Calculated properties

Compound & Symmetry & Case & Theory & Calculated E_gap [eV] \\
\hline
intermetallic K4CdBi2 & R-3m & (11-20) slab, 9.1 Å film & N12-SX & 0.61 \\